Computed values

1. wurtzite AlN (space group P63mc), Zr replacing Al next to Mg replacing Al, charge -1, spin 1/2, about Cs symmetry, nucleus: Al with 4 N at 1.87 to 1.88 Å, 2.96 Å from the atom with the most spin, mean of 2 alike: r2SCAN on HSE06 geometries quadrupole coupling eQVzz/h of ²⁷Al 2.84 MHz, net spin on the atom (in its Voronoi cell) 0.018 electrons
2. sapphire (Al2O3), Au replacing Al, charge 0, spin 1, about C3 symmetry, nucleus: Al with 6 O at 1.82 to 1.99 Å, 3.25 Å from the atom with the most spin, mean of 3 alike: r2SCAN on HSE06 geometries quadrupole coupling eQVzz/h of ²⁷Al -3.27 MHz, net spin on the atom (in its Voronoi cell) 0.000 electrons